Within DFT-r2SCAN, tetragonal Ta5Ge2As in I4/mcm, tetragonal is found to have a net magnetic moment μ of 0.0 μB/atom.